DFT results

ωB97X-D3(BJ) predicts that the reactant complex of the gas-phase protolysis Rh(acac)(cod) + HCOOH → Rh(HCOO)(cod) + Hacac (singlet; Hacac: acetylacetone (enol), acac: acetylacetonate, cod: 1,5-cyclooctadiene) has a r(Rh–O) of the scissile bond of 2.05 Å, a bond order (Mayer) of the Rh–O bond broken on going from reactants to products of 0.58, a r(H–O) of the scissile bond of 1.00 Å, a bond order (Mayer) of the H–O bond broken on going from reactants to products of 0.90, a r(Rh–O) for the bond made in the reaction of 4.06 Å and a bond order (Mayer) of the Rh–O bond formed on going from reactants to products of 0.00.
ωB97X-D3(BJ) predicts that the product complex of the gas-phase ligand exchange Rh(acac)(cod) + AlH3 → RhH(cod) + AlH2(acac) (singlet; acac: acetylacetonate, cod: 1,5-cyclooctadiene) has a r(Rh–O) of the scissile bond of 3.40 Å, a bond order (Mayer) of the Rh–O bond broken on going from reactants to products of 0.00, a r(Al–H) of the scissile bond of 1.92 Å, a bond order (Mayer) of the Al–H bond broken on going from reactants to products of 0.34, a r(Rh–H) for the bond made in the reaction of 1.64 Å and a bond order (Mayer) of the Rh–H bond formed on going from reactants to products of 0.62.
ωB97X-D3(BJ) gives the gas-phase silylation Rh(C2H4)2(acac) + SiH4 → Rh(C2H4)2(SiH3) + Hacac (Hacac: acetylacetone (enol), acac: acetylacetonate) a Rh–O bond distance (reacting bond, first reactant) of 2.05 Å, a Mayer bond index for the Rh-O bond that reacts in the first reactant of 0.72, a Hirshfeld charge of Rh in the first reactant of 0.36 e, a R_H–Si (reacting bond in reactant 2) of 1.48 Å and a Mayer bond index for the H-Si bond that reacts in the second reactant of 0.96.
ωB97X-D3(BJ) predicts that the product complex of the gas-phase ligand exchange Rh(acac)(cod) + BH3 → RhH(cod) + BH2OC(CH3)(CHC(CH3)(O)) (singlet; acac: acetylacetonate, cod: 1,5-cyclooctadiene) has a r(Rh–O) of the scissile bond of 2.79 Å, a bond order (Mayer) of the Rh–O bond broken on going from reactants to products of 0.00, a r(B–H) of the scissile bond of 2.99 Å, a bond order (Mayer) of the B–H bond broken on going from reactants to products of 0.00, a r(Rh–H) for the bond made in the reaction of 1.55 Å and a bond order (Mayer) of the Rh–H bond formed on going from reactants to products of 0.82.
ωB97X-D3(BJ) gives gaseous Rh(thd)(CO)⁺ (doublet, cation of: carbonyl(2,2,6,6-tetramethyl-3,5-heptanedionato)rhodium) a centre-to-ligand Rh–O distance of 1.932 Å, a centre-to-ligand Rh–C distance of 1.991 Å, a minimum bond angle θ(C–Rh–O) of 88 degrees, a maximum C–Rh–O valence angle of 177 degrees and an O–Rh–O angle of 95 degrees.
ωB97X-D3(BJ) gives gaseous Rh(OH)3 (name: trihydroxorhodium) a centre-to-ligand Rh–O distance of 1.823 Å and an O–Rh–O angle of 120 degrees.
ωB97X-D3(BJ) predicts that the gas-phase protolysis Rh(acac)(cod) + N2H4 → Rh(NH2NH)(cod) + Hacac (Hacac: acetylacetone (enol), acac: acetylacetonate, cod: 1,5-cyclooctadiene) has a Rh–O bond distance (reacting bond, first reactant) of 2.05 Å, a Mayer bond index for the Rh-O bond that reacts in the first reactant of 0.70, a Hirshfeld charge of Rh in the first reactant of 0.34 e, a R_H–N (reacting bond in reactant 2) of 1.02 Å and a Mayer bond index for the H-N bond that reacts in the second reactant of 0.99.
ωB97X-D3(BJ) predicts that the gas-phase protolysis Rh(C2H4)2(acac) + CH3OH → Rh(C2H4)2(CH3O) + Hacac (Hacac: acetylacetone (enol), acac: acetylacetonate) has a distance between the newly bonded Rh and O atoms in the first product of 1.95 Å, a Mayer bond order of the first product's new rhodium–oxygen bond of 0.64, a Rh Hirshfeld charge (first product) of 0.36 e, a newly formed H–O bond distance in product 2 of 1.01 Å and a second-product Mayer bond order for the newly created H–O bond of 0.86.
ωB97X-D3(BJ) gives the product complex of the gas-phase ligand exchange Rh(hfac)(CO)2 + Al(CH3)3 → Rh(CH3)(CO)2 + Al(hfac)(CH3)2 (singlet; hfac: hexafluoroacetylacetonate) a r(Rh–O) of the scissile bond of 3.24 Å, a bond order (Mayer) of the Rh–O bond broken on going from reactants to products of 0.00, a r(Al–C) of the scissile bond of 2.40 Å, a bond order (Mayer) of the Al–C bond broken on going from reactants to products of 0.33, a r(Rh–C) for the bond made in the reaction of 2.12 Å and a bond order (Mayer) of the Rh–C bond formed on going from reactants to products of 0.73.
ωB97X-D3(BJ) gives the gas-phase protolysis Rh(acac)(cod) + CH3OH → Rh(CH3O)(cod) + Hacac (Hacac: acetylacetone (enol), acac: acetylacetonate, cod: 1,5-cyclooctadiene) a Rh–O bond distance (reacting bond, first reactant) of 2.05 Å, a Mayer bond index for the Rh-O bond that reacts in the first reactant of 0.70, a Hirshfeld charge of Rh in the first reactant of 0.34 e, a R_H–O (reacting bond in reactant 2) of 0.96 Å and a Mayer bond index for the H-O bond that reacts in the second reactant of 0.98.
ωB97X-D3(BJ) predicts that the transition state of the gas-phase ligand exchange Rh(acac)(cod) + AlH3 → RhH(cod) + AlH2(acac) (singlet path, step 2 of 2; acac: acetylacetonate, cod: 1,5-cyclooctadiene) has a r(Rh–O) of the scissile bond of 2.10 Å, a bond order (Mayer) of the Rh–O bond broken on going from reactants to products of 0.11, a r(Al–H) of the scissile bond of 1.78 Å, a bond order (Mayer) of the Al–H bond broken on going from reactants to products of 0.45, a r(Rh–H) for the bond made in the reaction of 1.67 Å and a bond order (Mayer) of the Rh–H bond formed on going from reactants to products of 0.51.
ωB97X-D3(BJ) predicts that the product complex of the gas-phase ligand exchange Rh(acac)(cod) + Zn(C2H5)2 → Rh(C2H5)(cod) + Zn(C2H5)(acac) (singlet; acac: acetylacetonate, cod: 1,5-cyclooctadiene) has a r(Rh–O) of the scissile bond of 3.80 Å, a bond order (Mayer) of the Rh–O bond broken on going from reactants to products of 0.03, a r(Zn–C) of the scissile bond of 2.90 Å, a bond order (Mayer) of the Zn–C bond broken on going from reactants to products of 0.14, a r(Rh–C) for the bond made in the reaction of 2.07 Å and a bond order (Mayer) of the Rh–C bond formed on going from reactants to products of 0.85.
ωB97X-D3(BJ) predicts that gaseous Rh(thd)(CO)2 (name: dicarbonyl(2,2,6,6-tetramethyl-3,5-heptanedionato)rhodium) has a centre-to-ligand Rh–O distance of 2.027 Å, a centre-to-ligand Rh–C distance of 1.860 Å, a C–Rh–C angle of 91 degrees, a minimum bond angle θ(C–Rh–O) of 89 degrees, a maximum C–Rh–O valence angle of 179 degrees and an O–Rh–O angle of 89 degrees.
ωB97X-D3(BJ) gives the reaction of Rh(CH2CHCH2)3 with HCOOH to form Rh(CH2CHCH2)2(HCOO) and CH3CHCH2 in the gas phase a distance between the newly bonded Rh and O atoms in the first product of 2.21 Å, a Mayer bond order of the first product's new rhodium–oxygen bond of 0.77, a Rh Hirshfeld charge (first product) of 0.44 e, a newly formed H–C bond distance in product 2 of 1.10 Å and a second-product Mayer bond order for the newly created H–C bond of 0.96.